First-principles data

Ni2GaAl2 in P-3m1
functional: r2SCAN
bulk modulus K: 147 GPa

DyNiAl in P-62m
functional: r2SCAN
bulk modulus K: 94 GPa

CdGaSbS in R3m
functional: r2SCAN
κL along the highest-κ direction at 300 K (r2SCAN, BTE): 12.05 W m-1 K-1

In2GeTe in I-42d
functional: G₀W₀@r2SCAN, with spin-orbit coupling where it matters, at 300 K
conduction-band density of states mass from G₀W₀: 0.03 m0

RbCuO2 in Cmcm, no. 63
functional: r2SCAN+U
ΔEf: -1.1 eV per atom

MgFeGaO4 in P4122, no. 91, temperature: 300, mass of: Mg, mass: 300.0
functional: Boltzmann equation in r2SCAN+U, with Mg's mass set to 300
mean relative phonon linewidth at 300 K (BTE, r2SCAN+U, one element's mass changed): 1.24 %
coherence fraction κC/κL at 300 K (r2SCAN+U, BTE, one element's mass changed): 2.62 %
four-phonon scattering fraction for heat-carrying phonons at 300 K (BTE, r2SCAN+U, one element's mass changed): 4.2 %
Λ50 at 300 K (phonon BTE, r2SCAN+U, mass of one element changed): 376.8 nm

ordered In0.75Ga0.25Sb in I-42m, no. 121
functional: HSE06+D3
ΔEf: -0.1 eV per atom

SrTiSi2O7 in Cmcm, no. 63
functional: r2SCAN
atomic volume: 12 Å³ per atom

ScZr6N8 in Fm-3m, no. 225
functional: r2SCAN
ΔEf: -1.9 eV per atom

Na2NdP5O15 in Cc, no. 9
functional: r2SCAN
remark: 4f levels left out
theoretical VBM–CBM gap: 6.2 eV

Li2HgGeO4 in I-42m
functional: r2SCAN
optical dielectric constant: 4.00
lowest optical phonon frequency at Γ: 52 1/cm
ω_max(Γ) with LO–TO splitting: 776 1/cm
average frequency ω_avg of the polar lattice vibrations: 84 1/cm

double perovskite Ca2NiWO6(010) surface
functional: r2SCAN+U
surface formation energy: 1.2 J/m^2